DFT results

r²SCAN run on TaV2N (C2/m), (010) surface, 8.7 Å film finished: E_vac − EF = 4.40 eV